DFT results

We ran GGA-PBE on LaNiP in P63/mmc and found that its highest spin moment of any atom is 0.000 Bohr magnetons. When V₄Ru₃Cu₉ in P6̄m2 is calculated with GGA-PBE, the highest spin moment of any atom is 2.140 Bohr magnetons. When Co₂SnWO₇ in Cm is calculated with mBJ, the highest spin moment of any atom is 2.774 Bohr magnetons. When Li₂Ag₃MnF₈ in P1 is calculated with PBE+U, the highest spin moment of any atom is 3.850 Bohr magnetons. We ran GGA-PBE on K2ReCl3Br3 in R3m (+4.5% shear strain between [0001] and [1-100]) and found that its highest spin moment of any atom is 2.203 Bohr magnetons, its strain energy Es is 1.131 meV per atom and its shear stress is 0.274 GPa. When VBrCl in Cm (at 0.5 GPa) is calculated with PBE0 (remark: doubtful: differences from other cells or methods may come from unequal k-meshes, smearings or other settings), the highest spin moment of any atom is 2.453 Bohr magnetons. We ran r²SCAN on Cu₃Fe₂CoO₆ in C2/m and found that its highest spin moment of any atom is 4.010 Bohr magnetons. We ran rVV10 on MgNiS₂ in Fd3̄m (at the lattice parameters of MnNiS₂) (remark: doubtful) and found that its highest spin moment of any atom is 0.723 Bohr magnetons. We ran vdW-DF-cx on La2FeAlO6 in P4/mmm (remark: doubtful) and found that its highest spin moment of any atom is 2.232 Bohr magnetons. We ran RPBE on Li₄TaCo₃O₈ in R3̄m and found that its highest spin moment of any atom is 2.676 Bohr magnetons. When CeAgCuGe2 in I-4m2 (+0.5% biaxial strain in the (001) plane) is calculated with GGA-PBEsol, the highest spin moment of any atom is 0.719 Bohr magnetons. When Cr₄PbO₈ in R3̄m is calculated with PBE+U, the highest spin moment of any atom is 2.920 Bohr magnetons.